formula, space group, system, method, result
CuMg30AlO32, P4/mmm, -, hybrid DFT (HSE06), theoretical E_gap 3.57 eV
Rh3SbTe2, P63/mmc, -, r2SCAN+rVV10, mean atomic volume 19.5 A^3/atom
Lu5Ag2Sb, I4/mcm, -, r2SCAN+rVV10, heat of formation -0.46 eV atom⁻¹
C15 ScAl2, -, (100) facet, DFT (r2SCAN), WF 3.62 eV
KCu3O4, "P4/mmm, no. 123", -, r2SCAN+U+rVV10, mean atomic volume 13.8 A^3/atom
Mg6VO8, I4/mmm, -, r2SCAN+U, theoretical lowest direct bandgap 1.27 eV
PdAg4Au7, P-3m1, -, DFT (r2SCAN), heat of formation -0.07 eV atom⁻¹
SrPa2O6, P-31m, -, DFT (r2SCAN), mean atomic volume 17.0 A^3/atom
CsSc10Hf4Te24, C2/m, -, DFT (PBEsol), bulk modulus 22 GPa
Mg7Cd8SnSi16P32, "P2, no. 3", -, r2SCANh, theoretical E_g (with SOC) 0.75 eV; ρ_calc 3.24 g/cc; energy above the lowest-energy combination of other phases 22 meV/atom
NiCu5Ge2, "P4/mmm, no. 123", "(111) facet, no spin", DFT (r2SCAN), specific surface energy 1.25 J m-2
LiAlTe2, Pna21, -, HSE06+D3, theoretical E_g (with SOC) 2.78 eV; energy above the lowest-energy combination of other phases -44 meV/atom
ScZr3Si4Te4, "P4mm, no. 99", -, DFT (PBEsol), heat of formation -0.87 eV atom⁻¹
Pr2SeS2, Pnma, -, r2SCAN+rVV10, heat of formation -2.35 eV atom⁻¹
LiMg2Zn3, "P6_3/mmc, no. 194", -, DFT (r2SCAN), heat of formation -0.17 eV atom⁻¹
Ti3W(PO4)6, "R3, no. 146", -, r2SCAN+U+rVV10, mean atomic volume 13.2 A^3/atom
Ta3W8N18, "Amm2, no. 38", (100) facet, DFT (PBEsol), WF 6.78 eV
Zr4SnC3, "P6_3/mmc, no. 194", -, DFT (r2SCAN), magnetization M 0.00 Bohr magnetons per atom
TiWB2, "Amm2, no. 38", -, DFT (r2SCAN), ρ_calc 10.27 g/cc; energy above the lowest-energy combination of other phases 11 meV/atom; atomization energy per atom 7.08 eV atom⁻¹; DOS at E_F 0.18 per eV per atom
Ni2Ir3Zn3, P4/mmm, -, DFT (r2SCAN), bulk modulus 219 GPa
NiAg6Au17, "P-62m, no. 189", -, DFT (r2SCAN), mean atomic volume 17.2 A^3/atom
GdMg11FeSi11O36, "Pm, no. 6", -, hybrid DFT (HSE06), theoretical E_gap 3.03 eV
SrZnSi, "P6_3/mmc, no. 194", -, DFT-LDA, average energy of a set of vacancies 1.92 eV
Ag23CdTcSb7O32, "C2, no. 5", -, DFT (r2SCAN), mean atomic volume 13.8 A^3/atom